Relaxed structures from a DFT study of these cases:
- an O vacancy with added 2 H near the interface of SiO2 on Si(001) (model 2)
- an O vacancy near the interface of SiO2 on Si(001) (model 2)

They can include metastable forms and reference structures, such as a clean host or a free molecule. Learned potentials proposed many of the starting structures, and made any amorphous part.

A periodic cell (H8O83Si167, charge +4), relaxed in r2SCAN:
258
Lattice="12.1738 0 0 0 12.1738 0 0.0833 -0.0539 29.9199" pbc="T T T"
H 12.152 8.159 0.061
Si 9.081 6.976 0.243
Si 7.056 10.719 0.607
Si 4.218 5.23 0.652
O 8.709 5.506 0.811
O 7.837 7.858 0.786
Si 0.95 0.392 0.889
O 3.976 6.786 1.027
H 3.484 1.217 1.117
Si 10.109 2.981 1.071
Si 0.098 4.031 1.129
Si 11.195 7.74 1.105
O 2.067 11.392 1.116
Si 4.876 1.724 1.192
Si 10.938 11.62 1.313
O 3.021 9.074 1.844
Si 7.325 8.826 2.022
Si 6.139 0.051 2.218
Si 8.784 4.581 2.178
Si 1.169 2.32 2.324
Si 4.778 3.728 2.35
Si 12.116 6.015 2.394
Si 3.591 7.632 2.38
Si 2.542 10.531 2.431
Si 9.936 1.144 2.487
Si 11.023 9.626 2.494
Si 6.782 4.266 3.495
Si 5.596 7.997 3.534
Si 7.936 0.662 3.627
Si 4.359 11.478 3.614
Si 2.995 3.002 3.679
Si 1.837 6.655 3.657
Si 9.061 9.184 3.65
Si 10.321 5.447 3.767
Si 0.674 10.21 3.824
Si 11.658 1.818 3.88
Si 6.158 6.107 4.877
Si 3.695 1.153 4.967
Si 7.329 2.482 4.974
Si 2.419 4.837 5.033
Si 9.681 7.327 5.024
Si 4.951 9.711 5.027
Si 8.511 11.001 5.018
Si 10.984 3.662 5.146
Si 1.255 8.403 5.141
Si 0.072 12.101 5.116
Si 5.505 1.828 6.332
Si 4.316 5.473 6.289
Si 1.91 0.564 6.407
Si 9.127 3.036 6.413
Si 7.888 6.687 6.378
Si 11.532 7.879 6.412
Si 3.116 9.085 6.395
Si 6.726 10.358 6.4
Si 10.357 11.544 6.394
Si 0.637 4.274 6.463
Si 6.111 0.013 7.724
Si 9.754 1.197 7.748
Si 4.894 3.655 7.697
Si 3.701 7.263 7.726
Si 7.309 8.518 7.743
Si 1.261 2.404 7.751
Si 8.514 4.87 7.753
Si 12.162 6.085 7.801
Si 10.959 9.723 7.758
Si 2.493 10.916 7.757
Si 7.931 0.59 9.093
Si 11.596 1.788 9.099
Si 3.078 3.044 9.093
Si 6.695 4.25 9.105
Si 10.334 5.462 9.135
Si 1.851 6.713 9.098
Si 5.486 7.912 9.102
Si 9.132 9.114 9.105
Si 0.633 10.335 9.097
Si 4.302 11.572 9.1
Si 7.296 2.397 10.447
Si 10.954 3.605 10.447
Si 2.453 4.88 10.438
Si 3.675 1.211 10.464
Si 6.104 6.099 10.453
Si 9.743 7.311 10.477
Si 1.235 8.53 10.48
Si 4.881 9.748 10.457
Si 8.537 10.946 10.46
Si 0.03 12.143 10.485
Si 1.868 0.58 11.846
Si 5.484 1.808 11.842
Si 9.122 2.972 11.791
Si 0.612 4.26 11.766
Si 4.279 5.491 11.802
Si 7.912 6.73 11.823
Si 11.563 7.938 11.84
Si 3.053 9.178 11.833
Si 6.699 10.37 11.804
Si 10.368 11.517 11.837
Si 1.258 2.458 13.114
Si 8.5 4.834 13.072
Si 12.135 6.064 13.127
Si 3.684 7.337 13.134
Si 9.722 1.149 13.18
Si 4.902 3.672 13.165
Si 7.351 8.602 13.18
Si 6.033 12.133 13.213
Si 10.973 9.732 13.28
Si 2.433 10.942 13.292
Si 11.609 1.819 14.419
Si 10.26 5.45 14.446
Si 1.804 6.751 14.396
Si 7.865 0.522 14.542
Si 3.084 3.048 14.496
Si 6.745 4.267 14.515
Si 5.518 7.982 14.493
Si 9.13 9.161 14.658
Si 0.598 10.362 14.697
Si 4.259 11.514 14.685
Si 10.954 3.624 15.749
Si 2.511 4.965 15.743
Si 7.383 2.423 15.825
Si 6.406 6.23 15.773
Si 9.408 7.139 15.85
Si 12.172 0.143 15.95
Si 3.644 1.261 15.925
Si 1.1 8.386 15.941
Si 4.846 9.622 16.076
Si 8.48 10.982 16.085
O 7.879 6.683 16.463
Si 0.524 4.553 16.98
Si 4.253 6.24 16.963
Si 10.128 0.205 17.148
Si 5.529 1.969 17.141
Si 9.362 2.517 17.097
Si 11.44 7.361 17.147
Si 3.129 8.368 17.222
Si 1.772 0.919 17.318
Si 6.713 10.077 17.516
O 12.074 5.928 17.669
O 5.185 3.387 17.942
Si 3.989 4.392 18.251
H 2.119 12.012 18.276
O 5.949 0.983 18.367
Si 1.343 2.997 18.472
O 11.227 8.225 18.523
O 9.117 3.227 18.643
O 2.916 8.626 18.847
O 2.784 3.673 19.037
Si 5.966 11.695 19.044
Si 7.248 8.562 19.324
Si 10.425 11.697 19.331
O 9.718 10.232 19.404
O 8.744 7.854 19.47
O 6.214 7.245 19.551
Si 10.149 8.696 19.602
O 4.492 11.393 19.663
O 0.372 2.877 19.778
O 11.969 11.658 19.869
Si 8.939 3.095 20.203
H 8.303 5.467 20.313
O 6.99 11.817 20.318
O 9.572 0.419 20.415
O 5.365 4.884 20.446
Si 2.767 8.402 20.421
Si 5.229 6.546 20.57
H 7.021 9.318 20.579
O 2.256 0.026 20.816
O 7.774 2.151 20.765
O 8.043 4.631 20.756
O 3.822 7.175 20.88
O 1.292 7.982 20.873
Si 3.59 11.279 20.993
Si 8.083 0.541 21.054
O 10.267 3.111 21.073
O 10.831 8.597 21.053
Si 11.867 2.748 21.217
O 3.21 9.717 21.217
Si 0.672 12.081 21.172
Si 6.524 4.632 21.57
O 12.21 1.278 21.774
O 11.724 6.352 21.848
Si 12.111 7.922 21.758
O 6.233 6.266 22.091
O 0.205 3.821 22.294
O 0.607 10.938 22.281
O 4.459 11.695 22.28
H 8.078 0.291 22.495
O 6.497 3.609 22.731
Si 12.027 5.24 22.945
H 5.952 6.442 23.04
O 0.112 8.611 23.217
Si 0.076 10.2 23.602
O 5.277 1.463 23.713
O 1.157 5.678 23.794
Si 4.69 12.129 23.809
O 10.75 10.738 23.864
O 10.77 5.195 23.979
Si 6.181 2.709 24.111
O 5.763 11.241 24.59
O 3.261 12.073 24.586
O 7.617 2.292 24.701
O 5.36 6.307 24.798
O 1.074 10.521 24.837
O 8.243 10.48 24.761
O 6.374 8.721 24.888
O 5.247 3.692 24.964
Si 9.723 11.011 25.087
O 10.128 2.986 25.209
O 9.564 0.449 25.275
Si 1.463 5.542 25.347
H 2.389 1.73 25.395
Si 10.61 4.493 25.415
Si 6.767 10.232 25.35
O 1.953 2.588 25.462
O 2.997 5.11 25.474
Si 8.957 1.906 25.576
Si 4.611 5.038 25.572
Si 2.404 11.091 25.575
Si 6.042 7.452 25.819
O 0.153 4.317 25.873
O 3.322 9.854 26.046
O 1.097 6.842 26.164
O 10.322 10.131 26.291
O 9.696 5.353 26.405
O 7.438 6.877 26.413
Si 0.933 2.922 26.657
O 1.986 12.048 26.811
O 4.893 7.882 26.868
O 6.69 10.375 26.968
O 12.238 1.627 27.068
O 8.591 2.114 27.108
O 5.021 5.18 27.099
Si 8.435 5.944 27.318
Si 3.797 8.984 27.348
O 12.024 8.532 27.636
Si 1.087 7.482 27.683
Si 11.086 9.861 27.683
Si 0.753 0.29 27.789
O 7.527 4.702 27.814
O 1.533 3.709 27.897
O 2.487 8.249 27.949
O 11.988 11.183 27.936
O 5.612 2.861 28.029
O 5.622 0.223 28.211
Si 5.968 4.429 28.181
O 4.515 9.968 28.407
Si 5.933 10.796 28.396
O 9.297 0.099 28.547
O 9.083 6.787 28.519
Si 8.848 1.649 28.633
O 0.971 6.184 28.649
O 9.957 9.753 28.839
Si 5.889 1.607 29.042
O 1.24 0.789 29.23
Si 1.456 4.705 29.216
O 9.892 2.63 29.37
O 7.466 1.73 29.451
O 5.622 5.076 29.604
O 3.003 4.729 29.692
Si 9.389 11.073 29.686

A periodic cell (H8O83Si167, charge +4), relaxed in r2SCAN:
258
Lattice="12.1738 0 0 0 12.1738 0 0.0833 -0.0539 29.9199" pbc="T T T"
H 12.133 8.166 0.056
Si 9.062 6.994 0.254
Si 7.044 10.744 0.626
Si 4.201 5.239 0.677
O 8.688 5.523 0.814
O 7.822 7.88 0.795
Si 0.944 0.403 0.892
Si 10.09 2.997 1.046
O 3.95 6.797 1.029
H 3.471 1.231 1.147
Si 0.085 4.034 1.129
Si 11.184 7.748 1.109
O 2.061 11.404 1.115
Si 4.859 1.746 1.236
Si 10.929 11.632 1.306
O 3.016 9.088 1.845
Si 7.316 8.844 2.039
Si 6.132 0.07 2.241
Si 8.774 4.592 2.177
Si 1.162 2.329 2.327
Si 4.764 3.75 2.383
Si 12.111 6.022 2.395
Si 3.581 7.644 2.388
Si 2.536 10.543 2.434
Si 9.925 1.161 2.472
Si 11.016 9.638 2.493
Si 6.782 4.278 3.509
Si 5.588 8.007 3.541
Si 7.939 0.675 3.637
Si 4.351 11.487 3.626
Si 2.981 3.011 3.698
Si 1.831 6.663 3.663
Si 9.059 9.195 3.658
Si 10.316 5.451 3.769
Si 0.669 10.22 3.825
Si 11.647 1.828 3.876
Si 6.161 6.121 4.888
Si 3.694 1.161 4.98
Si 7.333 2.494 4.986
Si 2.415 4.85 5.047
Si 9.683 7.334 5.028
Si 4.95 9.72 5.037
Si 8.516 11.012 5.026
Si 1.253 8.414 5.146
Si 0.068 12.112 5.116
Si 10.985 3.671 5.151
Si 5.51 1.835 6.34
Si 4.32 5.479 6.298
Si 1.907 0.57 6.414
Si 9.133 3.043 6.424
Si 7.895 6.696 6.388
Si 11.535 7.885 6.419
Si 3.117 9.089 6.402
Si 6.73 10.366 6.406
Si 10.362 11.551 6.402
Si 0.637 4.281 6.474
Si 6.12 0.02 7.732
Si 4.904 3.662 7.706
Si 3.71 7.269 7.735
Si 9.764 1.203 7.757
Si 1.268 2.409 7.759
Si 8.526 4.878 7.763
Si 12.17 6.094 7.811
Si 7.318 8.528 7.751
Si 10.967 9.729 7.766
Si 2.498 10.922 7.764
Si 7.943 0.592 9.104
Si 11.607 1.79 9.109
Si 3.088 3.047 9.1
Si 6.709 4.252 9.114
Si 10.348 5.468 9.147
Si 1.863 6.718 9.11
Si 5.5 7.913 9.111
Si 9.142 9.121 9.115
Si 0.644 10.337 9.107
Si 4.313 11.577 9.103
Si 2.468 4.881 10.446
Si 3.691 1.214 10.47
Si 7.313 2.399 10.457
Si 10.973 3.608 10.456
Si 6.125 6.099 10.463
Si 9.76 7.32 10.485
Si 1.254 8.538 10.494
Si 4.897 9.753 10.46
Si 8.553 10.951 10.475
Si 0.047 12.145 10.495
Si 5.501 1.808 11.849
Si 9.144 2.973 11.801
Si 0.631 4.258 11.777
Si 4.298 5.49 11.805
Si 7.939 6.724 11.835
Si 11.581 7.94 11.85
Si 3.078 9.189 11.844
Si 6.715 10.363 11.813
Si 1.887 0.582 11.854
Si 10.39 11.515 11.851
Si 1.292 2.458 13.127
Si 8.533 4.83 13.09
Si 12.155 6.067 13.13
Si 3.71 7.34 13.131
Si 9.753 1.153 13.19
Si 4.924 3.672 13.171
Si 7.369 8.591 13.188
Si 6.048 12.129 13.218
Si 11.005 9.735 13.299
Si 2.461 10.955 13.309
Si 11.646 1.817 14.434
Si 1.831 6.741 14.382
Si 7.888 0.516 14.531
Si 3.112 3.061 14.514
Si 6.765 4.278 14.52
Si 10.3 5.433 14.47
Si 5.543 7.959 14.498
Si 9.154 9.145 14.66
Si 0.638 10.361 14.72
Si 4.285 11.53 14.715
Si 2.562 4.993 15.735
Si 7.415 2.422 15.803
Si 11.033 3.618 15.786
Si 6.4 6.215 15.817
Si 9.426 7.121 15.862
Si 1.146 8.368 15.935
Si 0.055 0.154 15.974
Si 3.701 1.299 15.968
Si 4.861 9.6 16.062
Si 8.51 10.979 16.068
O 7.896 6.673 16.479
Si 0.625 4.559 17.008
Si 4.26 6.108 17.047
Si 10.163 0.19 17.139
Si 9.401 2.491 17.056
Si 11.482 7.345 17.136
Si 5.611 1.984 17.19
Si 3.181 8.302 17.217
Si 1.828 0.957 17.358
Si 6.741 10.063 17.473
O 12.124 5.923 17.675
O 5.38 3.345 18.118
H 2.168 12.029 18.295
O 6.052 0.927 18.355
Si 1.488 3.054 18.537
O 11.259 8.201 18.518
O 9.096 3.157 18.604
Si 4.281 4.386 18.631
O 2.909 8.679 18.814
Si 5.996 11.644 19.032
O 2.941 3.65 19.157
Si 7.253 8.524 19.225
O 6.145 7.263 19.33
Si 10.452 11.649 19.317
O 8.746 7.812 19.406
O 9.729 10.193 19.364
Si 10.147 8.654 19.566
O 4.509 11.413 19.66
O 0.474 2.981 19.828
O 11.994 11.606 19.866
Si 8.919 3.058 20.159
O 5.189 4.876 20.223
H 8.248 5.385 20.221
O 7.006 11.742 20.336
Si 2.769 8.424 20.381
O 9.609 0.329 20.455
Si 5.273 6.634 20.504
H 7.005 9.232 20.507
O 7.949 4.537 20.612
O 2.264 0.052 20.828
O 7.807 2.077 20.776
O 3.844 7.227 20.814
O 1.294 7.986 20.837
Si 8.11 0.474 21.027
O 10.265 3.113 21.007
O 10.812 8.562 21.031
Si 3.59 11.289 20.974
Si 11.869 2.772 21.199
O 3.178 9.742 21.199
Si 0.676 12.085 21.161
Si 6.415 4.673 21.406
O 12.186 1.284 21.724
Si 12.114 7.91 21.713
O 6.261 6.238 21.785
O 11.747 6.334 21.826
O 0.609 10.98 22.313
O 4.465 11.691 22.275
O 0.129 3.793 22.363
H 8.075 0.252 22.494
O 6.342 3.597 22.566
Si 12.007 5.248 22.954
O 0.113 8.605 23.175
Si 0.066 10.181 23.585
O 5.138 1.517 23.698
Si 4.627 -0.043 23.802
H 7.711 1.347 23.837
O 1.134 5.677 23.81
O 10.721 10.693 23.849
Si 6.009 2.799 23.962
O 10.744 5.255 23.992
O 7.59 2.098 24.468
O 5.772 11.367 24.617
O 3.204 12.039 24.565
O 8.201 10.549 24.794
O 5.25 6.379 24.916
O 6.296 8.804 24.935
O 1.03 10.481 24.856
O 5.363 3.781 25.003
Si 9.717 10.978 25.077
O 9.607 0.457 25.223
O 10.045 3.055 25.182
H 2.265 1.69 25.412
Si 10.582 4.562 25.425
Si 1.46 5.54 25.356
Si 6.719 10.296 25.39
O 1.865 2.565 25.456
O 2.97 5.029 25.468
Si 9.04 1.885 25.612
Si 4.582 5.09 25.627
Si 2.355 11.076 25.582
Si 5.987 7.513 25.848
O 0.098 4.33 25.893
O 3.296 9.874 26.09
O 1.13 6.841 26.184
O 10.304 10.13 26.295
O 9.648 5.386 26.416
O 7.402 6.94 26.422
Si 0.881 2.932 26.673
O 1.929 12.079 26.782
O 4.899 7.942 26.969
O 6.652 10.446 27.002
O 12.172 1.642 27.092
O 8.494 2.096 27.068
O 4.915 5.162 27.174
Si 8.381 5.994 27.323
Si 3.773 9.021 27.409
O 11.999 8.522 27.629
Si 1.08 7.487 27.704
Si 11.07 9.854 27.692
Si 0.716 0.301 27.793
O 7.473 4.735 27.787
O 1.513 3.716 27.895
O 11.967 11.181 27.934
O 2.458 8.281 27.992
O 5.593 2.875 28.054
O 5.571 0.258 28.245
Si 5.928 4.447 28.213
Si 5.894 10.837 28.441
O 9.273 0.12 28.525
O 9.046 6.81 28.528
O 4.466 10.029 28.46
Si 8.804 1.661 28.635
O 0.963 6.185 28.66
O 9.929 9.767 28.834
Si 5.849 1.633 29.081
O 1.228 0.793 29.225
Si 1.451 4.706 29.227
O 9.854 2.662 29.327
O 7.438 1.746 29.458
O 5.622 5.082 29.648
O 2.999 4.723 29.697
Si 9.371 11.093 29.683

A periodic cell (H8O83Si167, charge +2), relaxed in r2SCAN:
258
Lattice="12.1738 0 0 0 12.1738 0 0.0833 -0.0539 29.9199" pbc="T T T"
H 12.092 8.193 0.019
Si 9.053 6.949 0.209
Si 7.046 10.78 0.526
O 7.832 7.931 0.632
Si 4.06 5.251 0.696
Si 0.955 0.43 0.808
O 8.601 5.557 0.886
H 3.596 1.249 1.018
Si 10.058 3.028 1.11
O 3.809 6.804 1.056
Si 11.162 7.765 1.079
O 2.059 11.44 1.125
Si 4.977 1.78 1.187
Si 10.918 11.672 1.221
Si 0.016 4.099 1.253
Si 7.32 8.857 1.925
O 2.987 9.12 1.869
Si 6.162 0.066 2.214
Si 8.73 4.609 2.236
Si 1.151 2.34 2.301
Si 4.75 3.761 2.367
Si 3.528 7.672 2.417
Si 10.987 9.681 2.436
Si 2.519 10.584 2.446
Si 9.926 1.156 2.473
Si 12.059 6.088 2.465
Si 6.743 4.293 3.539
Si 5.587 8.018 3.491
Si 7.942 0.672 3.639
Si 9.036 9.204 3.607
Si 4.357 11.512 3.611
Si 2.973 3.01 3.682
Si 1.797 6.699 3.714
Si 10.272 5.482 3.818
Si 0.636 10.239 3.811
Si 11.655 1.82 3.87
Si 6.138 6.15 4.895
Si 3.691 1.173 4.982
Si 7.32 2.493 4.991
Si 2.403 4.852 5.046
Si 9.645 7.372 5.045
Si 4.949 9.73 5.012
Si 8.501 11.003 5.019
Si 10.979 3.67 5.149
Si 0.054 12.115 5.127
Si 1.221 8.455 5.169
Si 4.301 5.495 6.308
Si 1.903 0.571 6.418
Si 5.501 1.841 6.355
Si 9.125 3.047 6.426
Si 7.866 6.72 6.407
Si 11.508 7.905 6.438
Si 3.111 9.11 6.4
Si 6.714 10.37 6.408
Si 10.345 11.549 6.408
Si 0.628 4.281 6.48
Si 6.111 0.023 7.745
Si 4.898 3.674 7.718
Si 3.692 7.287 7.746
Si 9.753 1.206 7.766
Si 1.263 2.41 7.77
Si 8.517 4.888 7.766
Si 12.157 6.101 7.816
Si 7.294 8.545 7.777
Si 10.95 9.742 7.792
Si 2.497 10.932 7.779
Si 7.938 0.595 9.119
Si 11.602 1.788 9.123
Si 3.083 3.049 9.116
Si 6.706 4.26 9.128
Si 1.848 6.725 9.124
Si 5.479 7.927 9.137
Si 9.124 9.132 9.138
Si 0.638 10.343 9.123
Si 4.307 11.582 9.128
Si 10.337 5.473 9.159
Si 3.685 1.217 10.499
Si 7.308 2.401 10.474
Si 10.966 3.61 10.47
Si 2.461 4.884 10.46
Si 6.121 6.109 10.481
Si 9.751 7.327 10.501
Si 1.247 8.545 10.515
Si 4.887 9.766 10.5
Si 8.547 10.959 10.504
Si 0.043 12.146 10.519
Si 9.141 2.969 11.821
Si 0.624 4.259 11.798
Si 4.296 5.489 11.819
Si 1.881 0.578 11.887
Si 5.503 1.803 11.876
Si 7.935 6.737 11.861
Si 11.572 7.947 11.868
Si 3.064 9.193 11.881
Si 6.714 10.376 11.852
Si 10.389 11.515 11.883
Si 8.532 4.832 13.104
Si 12.156 6.078 13.147
Si 9.739 1.147 13.224
Si 1.272 2.453 13.156
Si 4.923 3.669 13.186
Si 3.716 7.338 13.15
Si 7.376 8.608 13.227
Si 11.012 9.733 13.337
Si 6.051 12.135 13.273
Si 2.456 10.956 13.363
Si 1.841 6.734 14.4
Si 11.623 1.81 14.474
Si 3.106 3.048 14.519
Si 6.767 4.277 14.533
Si 10.304 5.434 14.481
Si 5.546 7.96 14.521
Si 7.891 0.523 14.6
Si 9.165 9.169 14.709
Si 0.631 10.359 14.787
Si 4.29 11.511 14.772
Si 2.573 4.98 15.732
Si 11.004 3.615 15.812
Si 6.394 6.208 15.827
Si 7.414 2.448 15.85
Si 9.436 7.122 15.88
Si 12.179 0.161 16.044
Si 3.69 1.298 15.986
Si 1.207 8.355 15.983
Si 4.885 9.567 16.128
Si 8.514 10.988 16.157
O 7.904 6.663 16.458
Si 0.637 4.498 17.006
Si 4.274 6.029 17.057
Si 11.533 7.303 17.121
Si 5.597 1.989 17.215
Si 9.357 2.613 17.182
Si 10.114 0.288 17.253
Si 3.254 8.212 17.314
Si 1.82 0.936 17.381
Si 6.783 9.946 17.546
O 12.15 5.874 17.65
O 5.377 3.321 18.134
O 6.056 0.837 18.265
H 2.184 11.979 18.272
O 11.402 8.146 18.509
Si 1.52 3.028 18.57
O 9.097 3.376 18.663
Si 4.342 4.407 18.737
O 3.065 8.491 18.942
Si 6.039 11.589 19.013
O 2.954 3.635 19.092
O 9.884 10.17 19.211
O 8.899 7.814 19.413
Si 7.352 8.396 19.353
Si 10.47 11.666 19.408
Si 10.282 8.653 19.522
O 6.345 7.114 19.577
O 4.538 11.347 19.606
O 0.609 2.977 19.937
O 12.044 11.675 19.876
Si 8.929 3.153 20.244
O 4.98 4.915 20.158
O 7.04 11.693 20.298
Si 3.022 8.307 20.541
O 7.871 1.988 20.573
H 7.175 9.211 20.579
O 9.631 0.07 20.682
Si 5.459 6.354 20.7
O 2.335 -0.021 20.819
O 10.35 2.776 20.903
O 1.522 7.871 21.011
O 11.018 8.65 20.964
Si 3.686 11.254 20.964
Si 8.101 0.452 21.054
O 8.385 4.46 21.105
O 4.149 7.244 21.07
Si 11.911 2.655 21.226
Si 0.764 12.036 21.181
O 3.31 9.715 21.264
O 11.734 6.337 21.725
Si 0.067 7.905 21.689
O 0.193 1.237 21.833
O 6.413 5.97 22.019
O 4.587 11.762 22.205
Si 7.386 4.727 22.343
O 0.666 10.863 22.272
O 12.118 3.751 22.434
H 7.925 0.338 22.508
Si 12.013 5.259 22.844
O 6.668 3.385 22.873
O 0.066 8.539 23.201
Si 12.225 10.139 23.556
Si 4.596 -0.005 23.755
O 4.948 1.574 23.805
O 0.955 5.809 23.808
O 10.715 10.702 23.761
O 10.562 5.475 23.912
Si 6.082 2.617 24.192
Si 9.046 4.678 24.281
H 10.625 6.386 24.254
O 3.142 11.861 24.39
O 9.498 3.143 24.477
O 5.733 11.422 24.612
O 8.21 10.594 24.763
O 3.139 5.177 24.916
O 5.488 6.357 24.914
O 6.275 8.889 24.883
O 0.972 10.424 24.862
O 7.308 1.878 24.982
Si 9.732 11.046 24.996
O 5.457 3.771 25.113
O 9.662 0.506 25.175
Si 1.579 5.38 25.236
Si 6.716 10.386 25.333
Si 8.879 1.887 25.38
Si 4.628 5.097 25.478
Si 2.389 10.942 25.479
O 0.858 3.975 25.622
Si 5.985 7.613 25.799
O 3.323 9.684 25.893
O 9.039 5.134 26.058
O 1.257 6.612 26.223
O 10.333 10.148 26.191
O 2.868 2.559 26.477
H 9.296 4.274 26.494
O 7.423 7.188 26.473
O 0.42 1.542 26.817
Si 1.32 2.908 26.779
O 2.147 11.765 26.845
O 9.077 2.412 26.913
O 4.909 7.921 26.953
O 6.661 10.502 26.96
O 4.564 5.19 27.088
H 3.546 2.533 27.164
Si 8.093 6.023 27.322
Si 3.748 8.997 27.308
O 12.015 8.493 27.496
Si 1.094 7.429 27.631
Si 11.128 9.874 27.568
Si 0.908 0.222 27.666
O 7.12 4.815 27.696
O 12.015 11.199 27.832
O 2.447 8.272 27.936
O 5.251 2.918 28.049
O 1.092 3.695 28.148
Si 5.573 4.505 28.139
O 5.514 0.3 28.209
O 4.423 10.062 28.325
O 9.291 0.227 28.417
Si 5.845 10.875 28.357
Si 8.948 1.808 28.451
O 9.056 6.556 28.471
O 0.904 6.268 28.747
O 9.971 9.829 28.717
Si 5.854 1.696 28.972
O 7.448 1.977 28.986
O 1.299 0.746 29.143
Si 1.282 4.77 29.331
O 9.879 2.718 29.39
Si 9.391 11.164 29.54
O 5.416 5.156 29.584
O 2.858 4.697 29.751
